Computed values

At the DFT-HSE06 level, In on the Si site (In_Si) in Mo₄C₃Si in No. 25 (1 in 4) shows a ΔE_sub of 4.9 eV.
At the OFR2 level, Tl on the Al site (Tl_Al) in AgAlO₂ in No. 194 (1 in 8) (remark: doubtful: it includes the strain energy of another functional's geometry) shows a ΔE_sub of 7.9 eV.
According to DFT-PBEsol, P on the O site (P_O) (site 1 of 4) in CsB₂TaO₆ in No. 31 (1 in 24) has a ΔE_sub of 6.7 eV.
At the DFT-r2SCAN level, Ge substituting for P in SrTiP2O8 in C2/c (1 in 8) shows a ΔE_sub of 5.3 eV.
According to PET-OMAD-S (machine-learned potential), Si on the Ge site (Si_Ge) (site 1 of 2) in Ag₄HgGe₂S₇ in No. 9 (1 in 4) has a ΔE_sub of -0.9 eV.
According to mBEEF, Pd on the Si site (Pd_Si) in zircon-type ZrSiO₄ (1 in 6) has a ΔE_sub of 10.7 eV.
At the DFT-PBEsol level, Cl on the Se site (Cl_Se) (site 4 of 6) in a sheet of PdZrWSe₆ (1 in 18) shows a ΔE_sub of 0.0 eV.
According to r²SCAN+rVV10+SOC, Pb on the In site (Pb_In) (site 4 of 4) in In₄AlAsSb₄ in No. 1 (1 in 12) (remark: doubtful: it includes the strain energy of another functional's geometry) has a ΔE_sub of 1.2 eV.
At the MACE-MPA-0 (machine-learned potential) level, Cu substituting for Zn (6-fold site) in Zn2TiO4 in P4322 (1 in 8) shows a ΔE_sub of 2.0 eV.
At the DFT-r2SCAN level, Zr on the Sr site (Zr_Sr) in SrMgNiGa in No. 160 (1 in 8) shows a ΔE_sub of 0.7 eV.
At the DFT-PBEsol level, Ta substituting for Ca in CaPtGe in P213 (1 in 8) shows a ΔE_sub of 2.4 eV.
At the DFT-r2SCAN level, I on the Te site (I_Te) in rocksalt SnTe (1 in 16) (remark: doubtful: the cells may differ in a second way, such as a distortion that only some of them made, so their differences needn't come from the stated change) shows a ΔE_sub of 0.5 eV.